First-principles data

Within derived from HSE06, and from the study of doping limits (r2SCAN, against HSE06's band edges), In6Al29P36H3 [P3m1] is found to have a span between the two doping limits of 0.58 eV. Within r²SCAN, KZr3P2S2 [R-3m] is found to have a net magnetic moment of 0.00 μB/atom. Within r²SCAN, a (11-2)-oriented surface of CuAg3Zn2 [C2/m] (slab: large) is found to have an adsorption energy of H by r2SCAN of -0.08 eV, an adsorption energy of CO by r2SCAN of -0.76 eV and an adsorption energy of H less that of CO by r2SCAN of 0.68 eV. A (221)-oriented surface of SrRh [Pm-3m] was studied in r²SCAN (remark: perhaps lowered by a distortion), where its surface energy equals 0.59 J/m2. Within r²SCAN, Sr4NiOsO8 [Cmmm] (remark: the magnetic order is undecided) is found to have a net magnetic moment of 0.29 μB/atom. SmNb3O9 [Pna2_1] was studied in r²SCAN, where its density equals 6.18 g/cm³ and its energy above competing phases equals 11 meV/atom. Ta3Au2C2 [R-3m] was studied in r²SCAN, where its shear modulus equals 93 GPa and its Young's modulus equals 246 GPa. Within r2SCAN+rVV10, CaGa2As2 [R-3m] is found to have a shear modulus of 45 GPa and a Young's modulus of 109 GPa. Within r²SCAN, TiW3C4 [R3m] is found to have a bulk modulus of 364 GPa. Within r²SCAN, NaAgMgSiO4 [Pc] is found to have a density of 3.99 g/cm³ and a cohesive energy of 5.01 eV/atom. Within r²SCAN, Co18Au20Ge3 [P-3] is found to have a density of 14.51 g/cm³, an energy above competing phases of 86 meV/atom, a cohesive energy of 3.96 eV/atom and a states at Fermi level of 0.53 per eV per atom. Within HSE, TlBaSnTaO6 [F-43m] is found to have a net magnetic moment of 0.00 μB/atom. Within r2SCAN0, Sr3Y8CuF32 [P1] is found to have a calculated band gap of 6.66 eV. The (001) surface of BaTi2O5 [C2] was studied in r²SCAN (remark: may be polar), where its surface energy equals 1.52 J/m2. Within HSE, Mn2GaCr3S8 [R-3m] is found to have a calculated least direct gap of 1.80 eV. Within r2SCAN0, Sr6MgPt7F42 [R-3] is found to have a volume of 15.5 Å³/atom. FeCuGa2 [Fm-3m] was studied in r²SCAN, where its volume equals 12.8 Å³/atom. YCuO2 [P21/m] was studied in r2SCAN+U, where its density equals 4.88 g/cm³ and its energy above competing phases equals 69 meV/atom. InPS4 [I-4] was studied in r²SCAN, where its shear modulus equals 13 GPa and its Young's modulus equals 33 GPa. N on O's site in KBa7V4O16TeI [P1] was studied in the study of a defect (r2SCAN, against HSE06's band edges, with one trapped carrier's self-interaction removed), where its defect's formation energy in mid-gap, under the growth that favours it equals 0.80 eV. Within r2SCAN+D4, a (10-17)-oriented surface of Ra2P [R-3m] is found to have a work function of 2.08 eV. NbFeSb [P-62m] was studied in r²SCAN, where its net magnetic moment equals 0.00 μB/atom. Within r²SCAN, a (001)-oriented surface of NiIrAs2Se2 [P2_1] (slab: large) is found to have an adsorption energy of H by r2SCAN of -0.32 eV, an adsorption energy of S by r2SCAN of 0.06 eV and an adsorption energy of H less that of S by r2SCAN of -0.38 eV. Li7Pt2Ag9Sn6 [P3m1] was studied in r²SCAN, where its volume equals 17.4 Å³/atom. Within r²SCAN, RbAl6Si2F27 [P6_3/mmc] is found to have a bulk modulus of 32 GPa. Ni2Pd3Te5Se5 [Pca21] was studied in r2SCAN+rVV10, where its volume equals 21.0 Å³/atom. Within r²SCAN, Sr2HfGeO6 [Fm-3m] is found to have a formation energy of -3.08 eV/atom. MgRh2Si [Fm-3m] was studied in HSE, where its calculated band gap equals 0.00 eV. GeNF [P-3m1] was studied in vdW-DF-cx, where its net magnetic moment equals 0.00 μB/atom. Rb3Mg3CH3Br8 [Ama2] (gap: HSE06) was studied in the Bethe-Salpeter equation (on r2SCAN's bands), where its binding energy of the lowest singlet exciton by the Bethe-Salpeter equation equals 0.553 eV, its height of the first bright exciton above the lowest singlet equals 0.000 meV, its separation of the lowest singlet from the first that isn't dark equals 0.000 meV, its total oscillator strength of the first bright exciton equals 0.22 per nm³ and its best-polarised oscillator strength of the first bright exciton equals 0.6 per nm³. Cd3ZnS4 [P-43m] was studied in r²SCAN, where its density equals 4.63 g/cm³, its energy above competing phases equals 13 meV/atom and its cohesive energy equals 2.90 eV/atom. Within r2SCAN+U, Mn5Sc3Ti4O16 [P1] is found to have a density of 4.27 g/cm³ and an energy above competing phases of 26 meV/atom.